Computed values

## gaseous InMe3(OMe2), name: (dimethyl ether)trimethylindium
CCSD(T)//ωB97X-D3(BJ) results
remark: not checked against measurements; the ion is at best metastable
vertical photodetachment energy of the anion (loosely associated fragments): 1.11 eV

## gaseous GeMe3(NCO), name: (isocyanato)trimethylgermane
CCSD(T)//ωB97X-D3(BJ) results
remark: not checked against measurements; the ion is at best metastable
vertical photodetachment energy of the anion: 0.92 eV

## gaseous Cr(C6H6)(CO)3, name: (benzene)tricarbonylchromium
B2GP-PLYP-D3(BJ)//ωB97X-D3(BJ) results
remark: not checked against measurements; the double hybrid and the other functionals disagree; spin-contaminated; the ion is at best metastable
vertical photodetachment energy of the anion: -0.06 eV

## gaseous V(SMe)4, name: tetrakis(methanethiolato)vanadium
B2GP-PLYP-D3(BJ)//ωB97X-D3(BJ) results
remark: not checked against measurements; spin-contaminated
vertical photodetachment energy of the anion: 2.01 eV